Calculated properties

Within r2SCAN with HSE06 band edges, In-site Ge in rhombohedral indium gallium zinc oxide (R3m) is found to have a (+1/0) thermodynamic transition level below the conduction band edge of 0.03 eV.
Within r²SCAN, the (101) surface of AgFeS2 (I-42d) (ending in half a plane of S over Fe) is found to have an occupied surface-state level above the bulk VBM of 0.24 eV, an energy of the lowest unoccupied surface state below the CBM of 0.12 eV and a direction-averaged surface stress (tensile positive) of -0.1 N/m.